We ran PBEsol on the (0001) surface of CoNi2 in P-3m1 (6.0 Å film) and found that its mean density of states in a window of roughly ±0.2 eV centred on E_F is 1.393 states/eV per atom, its spin polarisation in the vicinity of the Fermi level is -77.84 % and its highest spin magnetic moment among all atomic sites is 1.787 μ_B. When an orthorhombic ordered Ta0.5Nb0.5N(100) slab in Imm2 (7.4 Å film) is calculated with WC, the mean density of states in a window of roughly ±0.2 eV centred on E_F is 0.517 states/eV per atom. When a monoclinic Co5Pt(001) slab in P2/m (12.2 Å film) is calculated with PBEsol, the mean density of states in a window of roughly ±0.2 eV centred on E_F is 1.075 states/eV per atom, the spin polarisation in the vicinity of the Fermi level is -68.32 % and the highest spin magnetic moment among all atomic sites is 1.932 μ_B. We ran r2SCAN+rVV10 on the (10-10) facet of nickeline (nickel monoarsenide) in P6_3/mmc (9.5 Å film) and found that its mean density of states in a window of roughly ±0.2 eV centred on E_F is 0.671 states/eV per atom.